r2SCAN+rVV10 gives the band of the antisymmetric N-H stretch of NH2 bonded to Ge (one mode per cell) at the reacting site after the step NH3(g) → NH2* + H* (at the two atoms of one dimer (bare Ge and bare Ge)) on otherwise H-terminated Si(001)-2×1 (in-plane cell area of 2.4 nm²) (remark: the product may have lower forms) a harmonic wavenumber of 3570 cm-1, a Morse estimate of the anharmonic vibrational wave number of 3411 cm-1 and a harmonic band position after H → D exchange of 2631 cm-1. r2SCAN+rVV10 gives the band of the rock of CH2 bonded to C and N (mixed with the rock of CH3 bonded to C; 2 modes per cell) at the reacting site after the step Hf(NEtMe)4 → Hf(NEtMe)3* + NEtMe* on bare α-quartz SiO2(0001), closed by siloxane bridges (1.4 nm² cell) (remark: such values missed their lab check in r2SCAN+rVV10; the product may have lower forms) a harmonic freq. (intensity-weighted avg.) of 825 cm-1 and a harmonic band position after H → D exchange of 605 cm-1. DFT (PBEsol) gives the band of the antisymmetric N-H stretch of hydrogen-bonded NH2 bonded to Si (the higher in wavenumber of 2 such; one mode per cell) at the reacting site after the step N-MoF5* + NH3 → N-MoF4(NH2)* + HF (earlier: MoF6 binds at N-H and loses F as HF; one surface proton had also moved) on β-Si3N4(0001) covered with NH2 (6.0 nm⁻²) and NH (6.0 nm⁻²) (in-plane cell area of 1.5 nm²) (remark: such values missed their lab check in r2SCAN+rVV10; the product may have lower forms) a harmonic wavenumber of 3547 cm-1. r2SCAN+rVV10 predicts that the band of the antisymmetric deformation of CH3 bonded to Si (6 modes per cell) at the reacting site after the step SiMe3(NMe2) → SiMe3* + NMe2* on clean monoclinic HfO2(-111) surface (in-plane cell area of 1.3 nm²) (remark: such values missed their lab check in r2SCAN+rVV10; the product may have lower forms) has a harmonic freq. (intensity-weighted avg.) of 1439 cm-1 and a harmonic band position after H → D exchange of 1038 cm-1.